Computed values

We ran GGA-PBEsol on Mn4Co8Zn3In [Pm-3m] and found that its alloy formation enthalpy from the Fm-3m parent compounds MnCo2Zn and MnCo2In is 12.56 meV per atom, its Voigt–Reuss–Hill shear modulus is 78.99 GPa, its aggregate Young's modulus Y (VRH) is 209.8 GPa, its highest Γ-point phonon frequency of the simulation cell is 304.7 cm⁻¹ and its Poisson's ratio (Hill) is 0.328.